Simulation summary

Calculations on TiMoC (space group P3m1) with MS2 yield a density of states within about 0.2 eV of the Fermi level of 0.490 states/eV per atom and a mean Fermi velocity of 1.989 10⁵ m/s.

With LAK, we obtain for Mn3IrN (space group Pm-3m) ((001) plane strained biaxially by +1%) (remark: doubtful) a density of states within about 0.2 eV of the Fermi level of 1.289 states/eV per atom.

With revPBE, we obtain for L21 Ni2MgSn a density of states within about 0.2 eV of the Fermi level of 0.498 states/eV per atom and a mean Fermi velocity of 6.456 10⁵ m/s.

Calculations on MoPtSe4 (space group P-6m2) with r²SCAN+rVV10 yield a density of states within about 0.2 eV of the Fermi level of 0.540 states/eV per atom.

With DFT-PBEsol, we obtain for C54 TiSi2 (space group Fddd) (-2% uniaxial strain along [001]) a density of states within about 0.2 eV of the Fermi level of 0.348 states/eV per atom, an energy relative to the unstrained cell of 7.907 meV/atom and a uniaxial stress, positive in tension of -8.950 GPa.

Calculations on TiPdGe (space group P-62m) ((0001) plane strained biaxially by -0.5%) with DFT-PBE yield a density of states within about 0.2 eV of the Fermi level of 0.516 states/eV per atom, an energy relative to the unstrained cell of 0.517 meV/atom and a mean in-plane stress, positive in tension of -0.871 GPa.

With LAK, we obtain for CoNiGeSi (space group Pmm2) a density of states within about 0.2 eV of the Fermi level of 0.510 states/eV per atom and a mean Fermi velocity of 3.094 10⁵ m/s.

With DFT-PBE, we obtain for LaCoO2Te (space group Pmm2) (remark: doubtful: the average over energy may be far from the value at the Fermi level itself, and can even change the other way) a density of states within about 0.2 eV of the Fermi level of 0.487 states/eV per atom.

With DFT (LDA), we obtain for MoReS3Te (space group P3m1) a density of states within about 0.2 eV of the Fermi level of 0.504 states/eV per atom.

Calculations on MgCd2SnO4 (space group P3m1) (using the MgCd2ZnO4 cell parameters) with DFT-r2SCAN yield a density of states within about 0.2 eV of the Fermi level of 0.122 states/eV per atom.

Calculations on tin triphosphide (space group R-3m) (under uniaxial strain of +4.5% in the [0001] direction) with DFT-PBEsol yield a density of states within about 0.2 eV of the Fermi level of 0.229 states/eV per atom, an energy relative to the unstrained cell of 3.975 meV/atom and a uniaxial stress, positive in tension of 1.469 GPa.

With DFT-PBEsol, we obtain for a sheet of NbWS4 a density of states within about 0.2 eV of the Fermi level of 0.431 states/eV per atom.